At the DD-PBE0 on HSE06 geometries level, a substitutional beryllium impurity at the gallium site complexed with a substitutional chlorine impurity at the oxygen site (Be_Ga–Cl_O) in β-Ga₂O₃ (charge +1, spin 1/2, on the Ga site with 4 O at a mean 1.84 Å and the O site with 3 Ga at a mean 1.91 Å, about C1 symmetry, nucleus: Ga with 4 O at 1.82 to 1.94 Å, 1.94 Å from the atom with the most spin) (remark: the isotropic part lacks core polarization) shows an isotropic ⁶⁹Ga hyperfine coupling a of -57.8 MHz and an axial ⁶⁹Ga hyperfine coupling b (A∥ = a + 2b) of 1.02 MHz.
According to DD-PBE0 on HSE06 geometries, a substitutional silver impurity at the gallium site (Ag_Ga) in alpha-GaN (charge +1, spin 3/2, about C3v symmetry, nucleus: Ga with 4 N at 1.93 to 1.96 Å, 3.24 Å from the atom with the most spin, mean of 3 alike) (remark: the isotropic part lacks core polarization) has an isotropic ⁶⁹Ga hyperfine coupling a of -21.4 MHz and an axial ⁶⁹Ga hyperfine coupling b (A∥ = a + 2b) of 0.84 MHz.